Within DFT (r2SCAN), electron self-trapping in Ca1 O2 Zn1 (space group Pna21) (remark: no self-trapped carrier was found) is found to have a self-trapping energy of 0.00 eV.

Within r²SCAN with HSE06 band edges, the point defect V_Cd in Cd1 Li2 S4 Si1 (space group Pmn21) (remark: further charges may be stable) is found to have an E_ZPL (electron capture, initial charge -1) of 2.06 eV, an E_rel (e⁻ capture at q = -1) of 0.51 eV, a ⟨ħω⟩ (e⁻ capture, initial q = -1) of 52 meV, a lower-bound Huang-Rhys factor for capture of an electron by the defect with charge -1 of 9.7, a classical electron capture barrier for charge state -1 of 1.20 eV and an Eem (radiative e⁻ capture, initial charge -1) of 1.56 eV.

Within DFT (r2SCAN), the Sn_Ge-B_Ge complex in germanium is found to have an E_bind (positive if bound) for B_Ge^{-} + Sn_Ge^{0} ⇌ (B_Ge-Sn_Ge)^{-} of 0.15 eV.

Within hybrid DFT (HSE06), the Li_Al-Li_Al complex in aluminium nitride (remark: Li_Al–Li_Al(-4) may not be converged; Li_Al–Li_Al can rearrange into a lower defect) is found to have an ε(4-/3-) − Ev of 3.57 eV and an Ec − ε(4-/3-) of 2.03 eV.

Within DFT (r2SCAN), the N_i-Ti_Hf complex in monoclinic hafnium(IV) oxide (remark: Ti_Hf–N_i can rearrange into a lower defect) is found to have an ε(2+/3+) − Ev of 0.55 eV, an ε(+/2+) − Ev of 1.08 eV and an ε(-/+) − Ev of 1.87 eV.

Within r²SCAN on a learned potential's paths, migration of the Ba vacancy in Ba3 O5 S1 Sc2 (space group P4/mmm) (ion charge: 2, path: the easiest that leads in all three directions) is found to have a migration energy for three-dimensional diffusion of 3.26 eV.

Within DD-RSH-CAM, the point defect Sr_Cs in CsOH·2H2O (space group Pca21) (4a position with (x, y, z) = (0.15, 0.4, 0.39)) is found to have an ε(0/+) − Ev of 8.11 eV, an Ec − ε(0/+) of 1.31 eV, an ε(-/0) − Ev of 8.39 eV and an Ec − ε(-/0) of 1.03 eV.

Within DFT (r2SCAN), B2 Fe1 Mo1 W1(001) (space group Imm2) (terminated by Mo over W and, on the other side, terminated by FeB2 over W) is found to have a mean surface energy γ of 3.45 J m⁻² and an average of the principal surface stresses (mean of both faces, tension positive) of 3.0 N/m.